Simulation summary

When a neutral La monovacancy (V_La) in La2Rh3Co2B4 (Fmmm) (33-site supercell, all Δμ = 0 relative to the elemental phases) is calculated with DFT-PBEsol, the defect formation energy is 3.19 eV. We ran rev-vdW-DF2+U on HoMn2Si2 (I4/mmm) and found that its net moment is 1.46 μB per atom. When it is measured, the saturation moment per atom is 1.33 μB (ThCr2Si2 type, powder, 4.2 K, at 20 kOe, Faraday method).